Simulation summary

At the PET-OMat-S (machine-learned potential) level, trigonal ordered Ge0.375Si0.625 in P3m1, #156 (shear strain of +5.4% between the [1-100] and [11-20] directions) shows an energy difference ΔE with respect to the unstrained lattice of 10.23 meV per atom and a tangential stress of 2.843 GPa. At the LDA level, a 2D sheet of In3GaSe3S (both in-plane lattice constants changed by +1.2%) shows an energy difference ΔE with respect to the unstrained lattice of 2.180 meV per atom and an avg. in-plane σ_2D (tension > 0) of 0.943 N/m. At the SevenNet-l3i5 (machine-learned potential) level, monoclinic Hf2Zr3Ti3N8 in P2/m, #10 (ε_biax = -3% in the (001) plane) shows an energy difference ΔE with respect to the unstrained lattice of 36.65 meV per atom and a mean in-plane stress (negative in compression) of -18.98 GPa. According to PET-OMAD-S (machine-learned potential), monoclinic Ba2LaNbS6 in C2/m, #12 (+1.6% (001) biaxial strain, out-of-plane dimension fixed) has an energy difference ΔE with respect to the unstrained lattice of 4.889 meV per atom and a mean in-plane stress (negative in compression) of 1.798 GPa. According to SevenNet-l3i5 (machine-learned potential), orthorhombic Ti4CN3 in Cmmm, #65 (ε_biax = +1% in the (100) plane) has an energy difference ΔE with respect to the unstrained lattice of 3.211 meV per atom and a mean in-plane stress (negative in compression) of 5.222 GPa. At the MACE-MPA-0+D3(BJ) (machine-learned potential) level, tetragonal Sr2HfSnO6 in P4/m, #83 (ε_biax = +1% in the (001) plane) shows an energy difference ΔE with respect to the unstrained lattice of 2.402 meV per atom and a mean in-plane stress (negative in compression) of 2.792 GPa. At the PET-OMAD-S+D3(BJ) (machine-learned potential) level, Ag2TaNbO6 in R3 (+2% biaxial strain in the (11-20) plane, other dimensions held) shows an energy difference ΔE with respect to the unstrained lattice of 10.62 meV per atom and a mean in-plane stress (negative in compression) of 6.811 GPa. At the LDA level, Zn5Se2Te3 in I-4m2 (-1.5% uniaxial strain along [001]) shows an energy difference ΔE with respect to the unstrained lattice of 0.695 meV per atom and a uniaxial stress σ (positive in tension) of -0.575 GPa.